First-principles data

With r²SCAN, we obtain for NaLuO2 in R-3m, no. 166 a ρ_calc of 7.31 g/cm³ and a cohesion energy of 5.83 eV/atom.